Calculated properties

Within HSE06, a Eu_La center in double perovskite La2MgO6Ti (1 out of 8) is found to have a calculated energy separation between the highest filled and lowest empty states of 2.912 eV, a total magnetization of the cell of 6 μB and a largest single-site spin moment (m_max) of 5.968 μB. Pb substituting for Sn (site 2 of 2) in Sn3Ge2Se10 (P-3m1) (1 in 9) was studied in LDA, where its density of states within about 0.4 eV of the Fermi energy equals 0.410 states/eV per atom. Within HISS, Mn3Rh2Se8 (C2/m, No. 12) (remark: not the ground state) is found to have a magnetic moment per atom of 0.85 Bohr magnetons per atom. Within r²SCAN+D3(BJ), Nb2Sn2Te5SSe2 (Cm) is found to have a volumetric mass density of 6.091 g cm⁻³, a mean distance to the closest neighbouring atom of 2.670 Å, a cell length a of 13.06 Å, a lattice parameter b of 7.394 Å, a c-axis lattice parameter of 9.600 Å and a lattice angle β of the conventional cell of 132.6 °. Within optB88-vdW, Fe5Ir (P4/mmm, No. 123) is found to have a density of states within about 0.2 eV of the Fermi energy of 0.953 states/eV per atom, a DOS spin polarization near EF of 12.69 % and a largest single-site spin moment (m_max) of 2.674 μB. Sc6IrO12 (R-3) was studied in PBEsol (remark: doubtful), where its electron effective mass equals 2.41 m_e. A (100)-oriented surface of IrNb2Si2 (P4/mbm, No. 127) (film thickness 12.2 Å) was studied in optB88-vdW (remark: doubtful: it includes the strain energy of another functional's geometry), where its specific surface energy equals 2.38 J m-2. Within PBEsol, HfSi2Ta2 (P4/mbm, No. 127) is found to have a mean atomic volume of 16.0 A^3/atom. Hf2S3Se (P21/m) was studied in MGGAC, where its directionally averaged hole effective mass (harmonic mean) equals 0.372 m_e. Within BEEF-vdW, a neutral P-on-Ga antisite (site 2 of 4) in Ga4NP3 (P3m1) (32-atom cell, from the pure elements) is found to have an E_f of 1.41 eV. Within r²SCAN, Ga substituting for Si (site 3 of 8) in Si8CGe7 (Pm) (1 in 16) is found to have a substitution energy E_sub of 0.48 eV. Within r²SCAN+SOC, a Ta_Nb center (next to 12 Al) in Al10Nb3Ti3 (Cmmm, No. 65) (1 out of 6) is found to have a density of states within about 0.4 eV of the Fermi energy of 0.485 states/eV per atom. A (110)-oriented surface of GeRu2Si (Fm-3m, No. 225) (film thickness 4.2 Å) was studied in HSEsol (remark: doubtful), where its density of states within about 0.2 eV of the Fermi energy equals 0.459 states/eV per atom. Ti5Co6Cu (Immm) was studied in EAM (force field) (remark: doubtful: it relaxed to a cell whose proportions differ from the given one's by over 8%), where its mean atomic volume equals 13.7 A^3/atom. Within PBEsol, the (100) surface of BaIrPtGa2 (P4/nmm) (8.7 Å film) is found to have a calculated band gap of 0.00 eV. The (110) surface of LiCl (P42/mnm) (11.6 Å film) was studied in PBEsol, where its ionization energy equals 5.89 eV. La2NiO6Ti (P21/c, No. 14) was studied in PBEsol, where its mean atomic volume equals 11.8 A^3/atom. Within MS0, a sheet of ClIPb (P3m1, No. 156) (1-layer-thick film) is found to have a calculated band gap of 3.31 eV. A (11-20)-oriented surface of AuFeO6Sr2 (R-3, No. 148) (film thickness 5.6 Å) was studied in HSE06 (remark: not the ground state), where its electron affinity χ equals 5.32 eV. A P_Se center (next to 3 Cd and 1 Hg) in Cd2Hg2SSe3 (R3m, No. 160) (1 out of 12) was studied in HSE06 (remark: doubtful: it includes the strain energy of another functional's geometry), where its substitution energy E_sub equals 2.30 eV. CoO6Te2Zn (P21/c, No. 14) was studied in rev-vdW-DF2, where its calculated band gap equals 0.31 eV. wurtzite SeZn was studied in GW (G0W0@PBEsol), where its calculated largest Eg near the Fermi energy equals 2.222 eV and its calculated energy separation between the highest filled and lowest empty states equals 2.222 eV. As measured, SeZn (P63mc) has a band gap of 2.8 eV (wurtzite, 300 K, direct). A Va_Ge⁰ center in GeSn2Te4 (P-1, No. 2) (35 atoms per supercell, pure elements as reference) was studied in PET-OMat-S (machine-learned potential), where its E_f equals 0.39 eV. Within PBEsol, a Cl_S center (site 2 of 2) in BNa3S3 (C2/c, No. 15) (1 out of 12) is found to have a total magnetization of the cell of 1 μB and a largest single-site spin moment (m_max) of 0.237 μB. Na2Se4SiZn (I-4, No. 82) was studied in vdW-DF3-opt1, where its calculated lowest direct band-gap energy E_dir equals 2.121 eV. Within PBEsol, the (010) surface of MnFe4Ni (Amm2) (5.7 Å film) is found to have a mean distance to the closest neighbouring atom of 2.333 Å, a vertical distance between the film's topmost and bottommost nuclei of 4.707 Å and a shortest interatomic distance d_min of 2.219 Å. Within LDA, a (110)-oriented surface of tetragonal GeP (film thickness 7.5 Å) is found to have a vacuum work function of 4.85 eV. Sn substituting for Mg in MgTa2O6 (P42/mnm) (1 in 4) was studied in HSE06, where its cell length a equals 4.776 Å, its c-axis lattice parameter equals 9.341 Å, its average distance from the dopant site to its 6 nearest neighbors equals 2.304 Å and its volumetric strain based on volume per atom equals 3.989 %. Co substituting for Ni (next to 4 Fe and 8 Ni) in Fe4Pt4Ni5 (P-1) (1 in 10) was studied in PET-OMat-S (machine-learned potential), where its substitution energy E_sub equals 0.05 eV. A Tl_Si center (site 3 of 3) in orthorhombic BaSi2 (1 out of 16) was studied in RS-DDH, where its calculated energy separation between the highest filled and lowest empty states equals 0.223 eV, its total magnetization of the cell equals 1 μB and its largest single-site spin moment (m_max) equals 0.126 μB. TaW2 (C2/m, No. 12) was studied in PET-MAD-S 1.6 (machine-learned potential), where its mean atomic volume equals 16.6 A^3/atom. WMoRhCo5 (Amm2) was studied in PBEsol, where its magnetic moment per atom equals 0.20 Bohr magnetons per atom.